First-principles data

| crystal | space group | theory | energy of mixing ΔE_mix (reference states: Mg₂Hg₂Zn₃S₇ and Ca₂Hg₂Zn₃S₇, both in space group Cm) [meV/atom] |
|---|---|---|---|
| CaMgHg₂Zn₃S₇ | Cm | hybrid DFT (HSE06) | 4.917 |